Simulation summary

## Zn monomer on Zn(0001)
DFT-PBEsol results
remark: the same calculation in r2SCAN+rVV10 missed its lab check on barriers
lowest-barrier direction's hop activation energy: 0.013 eV

## isolated Ag adatom on single-layer WSe2
rev-vdW-DF2 results
remark: the same calculation in r2SCAN+rVV10 missed its lab check on barriers
lowest-barrier direction's hop activation energy: 0.058 eV

## single Cu adatom on Sn-substituted W(110) (Sn in 1/4 of the top layer)
r²SCAN+rVV10 results
remark: not checked against measurements; the added element's arrangement is assumed
lowest-barrier direction's hop activation energy: 0.810 eV

## single Ta atom adsorbed on Cu(111)
RPBE results
remark: the same calculation in r2SCAN+rVV10 missed its lab check on barriers
lowest-barrier direction's hop activation energy: 0.037 eV

## single Si adatom on bare Si(100), with buckled dimers (p(2×2))
rev-vdW-DF2 results
remark: the same calculation in r2SCAN+rVV10 missed its lab check on barriers; the search for paths was incomplete; probably depends on the cell's size
lowest-barrier direction's hop activation energy: 0.558 eV
hopping barrier in the direction with the second-lowest diffusion barrier: 1.098 eV

## single Ru adatom on Zr-substituted Mo(110) (Zr in 1/4 of the top layer)
RPBE results
remark: not checked against measurements; the added element's arrangement is assumed
lowest-barrier direction's hop activation energy: 1.385 eV

## single Pt atom adsorbed on Ir(111)
RPBE results
remark: the same calculation in r2SCAN+rVV10 missed its lab check on barriers
lowest-barrier direction's hop activation energy: 0.247 eV

## single Rh adatom on Rh(111) with the in-plane lattice compressed by 3% in both directions
DFT-PBEsol results
remark: not checked against measurements
lowest-barrier direction's hop activation energy: 0.160 eV

## single S atom adsorbed on Co(0001)
r²SCAN+rVV10 results
remark: this method missed its lab check on barriers
lowest-barrier direction's hop activation energy: 0.150 eV

## isolated Cu adatom on single-layer MoSe2
HSE06//r²SCAN+rVV10 results
remark: the same calculation in r2SCAN+rVV10 missed its lab check on barriers
lowest-barrier direction's hop activation energy: 0.223 eV

## single Mo atom adsorbed on Ru(0001) at a biaxial strain of −1.5%
RPBE results
remark: not checked against measurements
lowest-barrier direction's hop activation energy: 0.545 eV

## single Cl adatom on clean tetragonal W2N(001) (β-Mo2N structure)
r²SCAN+rVV10 results
remark: this method missed its lab check on barriers; the slab's magnetism may be an artefact; the surface is metastable, as it has a lower form
lowest-barrier direction's hop activation energy: 0.160 eV

## single Pd atom adsorbed on Ta(110)
DFT-PBEsol results
remark: the same calculation in r2SCAN+rVV10 missed its lab check on barriers
lowest-barrier direction's hop activation energy: 0.533 eV

## single W atom adsorbed on Pt(111)
RPBE results
remark: the same calculation in r2SCAN+rVV10 missed its lab check on barriers
lowest-barrier direction's hop activation energy: 0.381 eV
E_exch, barrier for swapping with a top-layer atom: 0.863 eV

## single Au adatom on θ-TaN(0001), with a full layer of NH in the places of the next N
RPBE results
remark: the same calculation in r2SCAN+rVV10 missed its lab check on barriers; the program warned about an electronic state; an idealized termination
lowest-barrier direction's hop activation energy: 0.005 eV

## single Si adatom on bare Ti-terminated TiN(111)
r²SCAN+rVV10 results
remark: this method missed its lab check on barriers; the program warned about an electronic state; the slab's magnetism may be an artefact
lowest-barrier direction's hop activation energy: 0.248 eV